Compound	Case	Method	Remark	Computed centroid of the Sb p-derived gap state above the VBM [eV]	Computed bottom of the Sb p level in the gap, above the valence band edge [eV]	Computed antimony p gap-level top above the VBM [eV]	Occupation of the in-gap Sb p state [%]	Sb character of the Sb p-like in-gap state [%]
GaN:Sb (P63mc, [Sb] = 2.7×10²¹ cm⁻³, 6.25% of N sites)	neutral dopants arranged periodically, fixed undoped r2SCAN cell, without spin-orbit interaction	LAK on r2SCAN geometries	not checked against measurements; the valence band edge is ill-defined	0.43	-0.52	0.93	100	38
ZnSe (F-43m) with Sb on 6.25% of the Se sites (1.4×10²¹ cm⁻³)	periodic array of neutral dopants, at the undoped r2SCAN lattice, no spin-orbit coupling	r²SCAN	not checked against measurements; its carriers are neither clearly free nor bound; the valence band edge is ill-defined	0.17	-0.07	0.48	86	39